Computed values

O vacancy with extra NH, near the a-SiO2/a-InGaZnO4 interface, 1.3 Å into the amorphous InGaZnO4 from interface 1 by HISS (remark: one site in one model; the passivant doesn't stay bonded at the defect; the defect moves or rebonds away from this site; an unsure charge correction; the same calculation in HSE06 missed its lab check) -> transition level above valence band of amorphous InGaZnO4 (+6/0) 1.86 eV
N_O point defect close to the interface of amorphous Al2O3 on amorphous InGaZnO4, 0.6 Å into the amorphous InGaZnO4 from interface 2 by r2SCAN meta-GGA (remark: one site in one model; one charge is only metastable; the glass itself may hold the carrier; includes a wider rearrangement of the stack; an unsure charge correction; the same calculation in HSE06 missed its lab check) -> transition level above valence band of amorphous InGaZnO4 (+2/+1) -0.27 eV
a Ga vacancy near the interface of amorphous HfO2 on amorphous InGaZnO4, 1.0 Å into the amorphous InGaZnO4 from interface 1 by r2SCAN meta-GGA (remark: one site in one model; a metastable level in HSE06; the glass itself may hold the carrier; the defect moves or rebonds away from this site; the same calculation in HSE06 missed its lab check) -> transition level above valence band of amorphous InGaZnO4 (-2/-3) 1.17 eV